Computed values

compound  space group  case  functional  remark  surface energy per unit area [J/m2]  experimental value
(10-14)-oriented AgAl$_4$Si$_2$Sr surface  R-3m, No. 166  -  r2SCAN  -  0.8  -
Ga2SbAs  Pmn21  (120) surface  r2SCAN  -  0.5  -
(201)-oriented pyrite-type CdSe$_2$ surface  -  -  r2SCAN  -  0.4  -
(221)-oriented CaF$_8$In$_3$ surface  Pm-3m, No. 221  -  r2SCAN+rVV10  perhaps lowered by a distortion  0.0  -
(01-12)-oriented Mg$_3$NiO$_8$Si$_2$ surface  R-3m, No. 166  -  r2SCAN+U  may be polar  2.6  -
(110)-oriented Bi$_3$TeY$_2$ surface  P4/nmm, No. 129  -  r2SCAN+rVV10  -  0.7  -
dreyerite (BiO$_4$V)  -  (101) surface  r2SCAN  -  0.5  -
(101)-oriented AuCu$_2$PSe$_4$ surface  I-42m, No. 121  -  r2SCAN  -  0.2  -
(102)-oriented MoSiV$_2$ surface  P4$_2$/mmc, No. 131  -  r2SCAN  -  2.8  -
(11-20)-oriented Nb$_2$Ta$_5$ surface  P6/mmm, No. 191  -  r2SCAN  -  2.6  -
(112)-oriented Ac$_3$Be$_4$O$_{10}$Sm surface  P1, No. 1  -  r2SCAN  -  1.3  -
(110)-oriented NbTe$_7$Zr$_2$ surface  I4/mmm, No. 139  -  r2SCAN+rVV10  -  0.7  -
braggite (PdPt$_3$S$_4$)  -  (352) surface  r2SCAN  may be polar  1.1  -
24R-SiC  R3m  (11-23) surface  r2SCAN  may be polar  3.4  SiC (phase not stated): mean surface energy 2.8 J/m² (ceramic)
(10-17)-oriented As$_2$SrTh surface  R-3m, No. 166  -  r2SCAN+rVV10  -  1.0  -
(011)-oriented As$_4$CdZn surface  Pc, No. 7  -  r2SCAN  -  0.5  -
(120)-oriented F$_3$NO surface  Pnma, No. 62  -  r2SCAN+rVV10  perhaps lowered by a distortion  0.0  -
(302)-oriented Bi$_{11}$La$_{13}$O$_{24}$Se$_{12}$ surface  Amm2, No. 38  -  r2SCAN  may be polar  0.8  -
Zr2Al5Si  P21/m  (010) surface  r2SCAN  -  1.6  -
(101)-oriented AlAuTe$_2$ surface  I-42d, No. 122  -  r2SCAN+rVV10  may be polar  0.4  -
La3Lu5Pd4  Pm  (210) surface  r2SCAN  -  1.1  -
(210)-oriented B$_2$NiTa surface  Pnma, No. 62  without spin polarization  r2SCAN  -  2.8  -
(101)-oriented Br$_2$Cl$_5$Cs surface  P-1, No. 2  -  r2SCAN+rVV10  -  0.2  -
(001)-oriented AgNiO$_4$V surface  Pnma, No. 62  -  r2SCAN+U  -  0.8  -